SnSiC₂ (R3m), (112̄0) slab, thickness t = 10.0 Å
functional: DFT (PBE)
surface energy γ: 1.79 J/m^2

Ca3BN3 (P4/mmm), Si substituting for N (next to 1 B), 1 in 12
functional: DFT-LDA
remark: doubtful
total spin magnetic moment of the cell: 0.224 μB
largest on-site spin moment: 0.092 μB

In6Te3Se2S, sheet
functional: DFT (PBEsol)
remark: doubtful
ionization energy: 5.64 eV

WSSe (R3m), nanosheet, N = 4 layers
functional: DFT (r2SCAN)
remark: doubtful
vacuum work function: 3.31 eV

Pt3SSe5 (Cm)
functional: PBE+D3(BJ)
electronic DOS in a window of about ±0.2 eV centered on the Fermi energy: 0.201 states/eV per atom

CdTeMoO₆ (P4̄2₁m)
functional: PBE+D3(BJ)
enthalpy of formation: -1.57 eV atom⁻¹

HfSn2S6, sheet
functional: HSEsol
ionization energy: 7.35 eV

Sn₂Si₃C₄Ge (Cm)
functional: DFT (PBE)
lattice parameter a: 11.38 angstrom
unit cell dimension b: 3.386 angstrom
unit-cell edge length c: 8.609 angstrom

TiNbN₂ (P3m1), (112̄0) slab, thickness t = 8.0 Å
functional: DFT (PBEsol)
remark: doubtful: it includes the strain energy of another functional's geometry
surface energy γ: 1.63 J/m^2

MoVS₄ (P6̄m2), neutral sulfur vacancy defect (next to 3 Mo), cell size N_atoms = 24
functional: PBE+D3(BJ)
electronic DOS in a window of about ±0.4 eV centered on the Fermi energy: 0.360 states/eV per atom
DOS spin polarization near EF: -18.56 %
total spin magnetic moment of the cell: 3.056 μB
largest on-site spin moment: 0.626 μB

Mo₄S₃Se₄Te (Pm), substitutional phosphorus impurity at the selenium site (site 4 of 4), substitution level 1/8
functional: r²SCAN+D3(BJ)
lattice parameter a: 5.677 angstrom
unit cell dimension b: 3.282 angstrom
unit-cell edge length c: 12.71 angstrom
⟨dNN⟩ (dopant site, 3-fold coordination): 2.408 angstrom
lattice volume change on a per-atom basis: -1.407 %

MnNbP₂ (P3̄m1)
functional: DFT (PBE)
electronic DOS in a window of about ±0.2 eV centered on the Fermi energy: 0.577 states/eV per atom
mean magnitude of the group velocity on the Fermi surface: 3.108 10⁵ m/s
DOS spin polarization near EF: -13.72 %
largest on-site spin moment: 2.043 μB

CsRbI₂ (R3̄m), (112̄0) slab, thickness t = 13.5 Å
functional: DFT (PBE)
surface energy γ: 0.14 J/m^2

Nb₃CN₂ (Amm2), neutral carbon interstitial, cell size N_atoms = 30
functional: DFT (r2SCAN)
greatest distance moved by any host atom: 0.193 angstrom

NbW2GeSi5 (Cm), neutral Si vacancy (site 5 of 5), 27-atom cell, from the pure elements
functional: DFT (PBE)
remark: doubtful: it includes the strain energy of another functional's geometry
formation energy: 2.87 eV

AuCrO2 (R-3m), (11-20) surface, 9.1 Å film
functional: PET-OMat-S (machine-learned potential)
surface energy γ: 1.24 J/m^2